## amorphous Si3N4 surface terminated with 4.3 NH2 and 4.3 NH per nm², etch step (*N)2(*NH)SiF + H2O(g) → (*N)(*NH)SiF(OH) + *NH (H2O breaking the Si-N back bond (to *N)), at the Si atom initially bonded to one F (1.61 Å) and three N (1.70, 1.78, 1.82 Å), 1.82 Å bond cleaved, 1.16 nm² surface cell
transition-state theory on HSE06-D3(BJ)//r2SCAN+rVV10 results
remark: r2SCAN+rVV10 missed its lab check on barriers; its edge-sharing tetrahedra may be unusually reactive; one patch of a glass that a learned potential made; one site of one small amorphous model; the surface is metastable, as it has a lower form
log10 of the forward rate per vacant site (s⁻¹) from the gas at a reactant partial pressure of 1 Torr and 250 °C: -6.3
log10 of the forward rate per vacant site (s⁻¹) from the gas at a reactant partial pressure of 1 Torr and 600 °C: -3.2
common logarithm of the rate coefficient in s⁻¹ for crossing the barrier from the adsorbed state at 25 °C: -12.9
common logarithm of the rate coefficient in s⁻¹ for crossing the barrier from the adsorbed state at 250 °C: -2.5
common logarithm of the rate coefficient in s⁻¹ for crossing the barrier from the adsorbed state at 600 °C: 3.0

## hydroxylated (101) face of α-cristobalite (SiO2) bearing 4.9 Q³ silanols per nm², etch step (*O)3Si(CH3) + HCl(g) → (*O)3SiCl + CH4(g) (HCl replacing CH3), cell area 1.63 nm²
transition-state theory on RPBE//r2SCAN+rVV10 results
remark: r2SCAN+rVV10 missed its lab check on barriers
log10 of the forward rate per vacant site (s⁻¹) from the gas at a reactant partial pressure of 1 Torr and 25 °C: -34.0
log10 of the forward rate per vacant site (s⁻¹) from the gas at a reactant partial pressure of 1 Torr and 250 °C: -18.2
log10 of the forward rate per vacant site (s⁻¹) from the gas at a reactant partial pressure of 1 Torr and 600 °C: -9.7

## otherwise bromine-covered silicon (001)-(2×1) surface, reaction Ge2H6(g) → GeH3* + GeH3* (dissociative adsorption) at the two atoms of one dimer (bare Si and bare Si), 2.36 nm² supercell
transition-state theory on rev-vdW-DF2//r2SCAN+rVV10 results
remark: r2SCAN+rVV10 missed its lab check on barriers; a lower path may exist
log10 of the rate in s⁻¹ per unoccupied site for gas-phase reactant at 1 Torr crossing the barrier at 400 °C: 1.1
log10 of the rate in s⁻¹ per unoccupied site for gas-phase reactant at 1 Torr crossing the barrier at 600 °C: 1.2
log10 of the rate in s⁻¹ per unoccupied site for gas-phase reactant at 1 Torr crossing the barrier at 800 °C: 1.3
log10 of the rate in s⁻¹ per unoccupied site for gas-phase reactant at 1 Torr crossing the barrier at 1000 °C: 1.4
log10 of the rate coefficient in s⁻¹ for crossing the barrier out of the adsorbed state at 400 °C: 7.3
log10 of the rate coefficient in s⁻¹ for crossing the barrier out of the adsorbed state at 600 °C: 8.4

## Si0.5Ge0.5(100) (2×1) reconstruction with one H on each atom of the dimers, etch step (*Ge)2Ge(OH)2 + H2O(g) → (*Ge)Ge(OH)3 + *GeH (H2O breaking the Ge-Ge back bond; once the site has reacted with 1 H2O), 1.22 nm² supercell
transition-state theory on RPBE//r2SCAN+rVV10 results
remark: r2SCAN+rVV10 missed its lab check on barriers; one random arrangement of the alloy
base-10 logarithm of the forward rate per unoccupied site in s⁻¹, from the gas at 1 Torr, 25 °C: -19.2
base-10 logarithm of the forward rate per unoccupied site in s⁻¹, from the gas at 1 Torr, 250 °C: -9.9
base-10 logarithm of the forward rate per unoccupied site in s⁻¹, from the gas at 1 Torr, 600 °C: -4.8

## rutile-structured SnO2(110) after surface fluorination to 9.3 F/nm², ligand transfer F* + AlCl(CH3)2 → CH3* + AlFCl(CH3), which hands CH3 to a top Sn atom (originally bonded to 5 O and 1 F), 1.29 nm² supercell
transition-state theory on RPBE//r2SCAN+rVV10 results
remark: r2SCAN+rVV10 missed its lab check on barriers; a barrierless path may exist; a higher saddle may lie on the way; a lower path may exist; much of the barrier may be the way back from a partly reacted state; other bonds change too; sensitive to the slab's thickness; the path was followed in a higher electronic state
base-10 logarithm of the forward rate per unoccupied site in s⁻¹, from the gas at 1 Torr, 350 °C: -6.2

## (100)-oriented HfF4 surface, ligand transfer F* + SOCl2 → Cl* + SOFCl, which hands Cl to a top Hf atom (originally bonded to 6 F), 1.52 nm² supercell
transition-state theory on RPBE//r2SCAN+rVV10 results
remark: r2SCAN+rVV10 missed its lab check on barriers; a higher saddle may lie on the way; a lower path may exist; the products lie above the transition state
base-10 logarithm of the forward rate per unoccupied site in s⁻¹, from the gas at 1 Torr, 150 °C: -13.9
base-10 logarithm of the forward rate per unoccupied site in s⁻¹, from the gas at 1 Torr, 250 °C: -11.2
base-10 logarithm of the forward rate per unoccupied site in s⁻¹, from the gas at 1 Torr, 350 °C: -9.3

## hydrogen-covered 4H-SiC(000-1), reaction SiH2(g) + H* → SiH3* (insertion in a surface bond) at a surface C atom, 0.98 nm² supercell
transition-state theory on RPBE//r2SCAN+rVV10 results
remark: not checked against measurements; a structure isn't fully relaxed
log10 of the rate in s⁻¹ per unoccupied site for gas-phase reactant at 1 Torr crossing the barrier at 1100 °C: 0.5
log10 of the rate in s⁻¹ per unoccupied site for gas-phase reactant at 1 Torr crossing the barrier at 1350 °C: 1.0
log10 of the rate in s⁻¹ per unoccupied site for gas-phase reactant at 1 Torr crossing the barrier at 1600 °C: 1.3

## otherwise hydrogen-covered germanium (001)-(2×1) surface, reaction Si3H8(g) → SiH(SiH3)2* + H* (dissociative adsorption) at the two atoms of one dimer (bare Ge and bare Ge), 2.56 nm² supercell
transition-state theory on r2SCAN+rVV10 results
remark: this method missed its lab check on barriers
log10 of the rate in s⁻¹ per unoccupied site for gas-phase reactant at 1 Torr crossing the barrier at 300 °C: 1.0
log10 of the rate in s⁻¹ per unoccupied site for gas-phase reactant at 1 Torr crossing the barrier at 400 °C: 0.9
log10 of the rate in s⁻¹ per unoccupied site for gas-phase reactant at 1 Torr crossing the barrier at 500 °C: 0.9
log10 of the rate coefficient in s⁻¹ for crossing the barrier out of the adsorbed state at 300 °C: 8.4
log10 of the rate coefficient in s⁻¹ for crossing the barrier out of the adsorbed state at 400 °C: 9.0
log10 of the rate coefficient in s⁻¹ for crossing the barrier out of the adsorbed state at 500 °C: 9.5